{"formula": "AgPd2Pt5", "sg": "Amm2", "xc": "WC", "remark": "doubtful: it includes the strain energy of another functional's geometry", "formation energy referenced to the Amm2 phases of Ag3Pt5 and Pd3Pt5 [meV/atom]": -6.761}
{"formula": "Lu2C", "sg": "P-3m1", "xc": "PBEsol", "basal-plane resistivity scaling figure of merit (ρ0λ) [10⁻¹⁶ Ω m²]": 15.57, "out-of-plane (c-axis) ρλ product [10⁻¹⁶ Ω m²]": 32.88}
{"formula": "SrMoF6", "sg": "I4/m", "case": "+1% uniaxial strain along [110]", "xc": "MACE-MPA-0 (machine-learned potential)", "wavenumber of the lowest-lying optical phonon at the Brillouin zone centre (negative if imaginary) [1/cm]": 23.87}
{"formula": "Rb2NaCaF6", "sg": "Fm-3m", "case": "at 9 GPa", "xc": "HISS", "remark": "doubtful: a missing or small moment may come from starting with too little spin, or none", "calculated bandgap [eV]": 0.0}